## Ge on B's site beside a vacancy of N in free-standing monolayer h-BN
dielectric-dependent range-separated hybrid r2SCAN results
remark: a charge is only barely stable
equilibrium charge state at midgap: 0.00 e
most positive stable charge state: 2 e
q_min (stable charge states): -1 e

## isolated slab with 5 metal-atom layers built from bulk ferroelectric Pca21 Hf0.5Zr0.5O2 in the (111) orientation, polar axis c, Hf and Zr in alternate planes, with 1 × (O²⁻ added on the positive face and O²⁻ taken off on the negative face) per 45 Å² cell
r2SCAN+rVV10 results
remark: not checked against measurements; it may have no barrier to the lower form; only metastable; the k-mesh can miss a band edge
ionisation energy of the positively polarised face: 7.76 eV
IE of the P⁻ face: 4.82 eV
electron affinity of the positive polar surface: 4.95 eV
χ (P⁻ surface): 2.01 eV
calculated band gap E_g (counting any surface states): 2.81 eV

## InGaZnO4 (amorphous, low density, 5.24 g/cm³), O atom (bonded to 1 In and 2 Zn; 3.10 Å from the defect) at an O vacancy holding two H (charge 0; as two H on metals; the missing O was bonded to 2 Ga and 1 Zn; nearest metals Zn at 1.7 Å, Ga at 2.0 Å, Ga at 2.7 Å, Zn at 2.8 Å and Zn at 3.5 Å)
LAK on r2SCAN geometries results
remark: such values missed their lab check; a learned potential made the glass; includes a lasting rearrangement of the glass
¹⁷O quadrupole coupling C_Q (eQV_zz/h): 3.56 MHz

## cubic Cu (space group Fm-3m), Cu-site Si impurity at the edge dislocation (b = 1/2⟨110⟩), slip vector 1/2⟨110⟩ on (111), line sense along ⟨112⟩, one defect per 8.7 Å of dislocation length
PBEsol results
nearest-neighbor distance of Si at the dislocation core: 2.37 Å
Loewdin partial charge of the silicon atom at the dislocation core: -1.06 e
lowest-energy site to core center distance: 2.6 Å
percentage excess in Voronoi volume at its preferred site in the pristine core: -2.2 %